Compound & Symmetry & Functional & Formation energy [eV/atom] \\
\hline
monoclinic Hf2S2SeTe & Cm & rev-vdW-DF2 & -1.39 \\